Crystal  Symmetry  Method  Result
Cd<sub>3</sub>HgSTe<sub>3</sub>  P3m1  HSE06  calculated smallest direct gap 0.640 eV
CuHg<sub>2</sub>AlS<sub>4</sub>  I-4  AM05  volume 21.5 Å³/atom